Calculated properties

## TaCo3 in Pm-3m, on the lattice of TaRu3
MACE-MPA-0 (machine-learned potential) results
G_VRH: 50.28 GPa
Young's modulus E in the Hill approximation: 120.2 GPa
c11: 118.7 GPa
c12: 39.27 GPa
c44: 58.89 GPa
Hill-averaged Poisson ratio: 0.195

## CNZr₂ in C2/m, monoclinic, +2.4% (001) biaxial strain
GGA-PBE results
lattice parameter a: 11.18 Å
unit-cell parameter b: 3.372 Å
unit-cell parameter c: 5.637 Å
D_calc: 6.620 g/cm3
nearest-neighbor distance averaged over all atoms: 2.316 Å
minimum distance from Zr to its nearest neighbors: 2.314 Å

## rhombohedral KNbO3 in R3m
GGA-PBEsol results
static relative permittivity: 45.0
experimental value: KNbO3 (Amm2): static permittivity 700 (293 K, approximate value)

## Cd₆S₂Se₃Te in C2, monoclinic
mBJ results
computed min. direct gap: 1.947 eV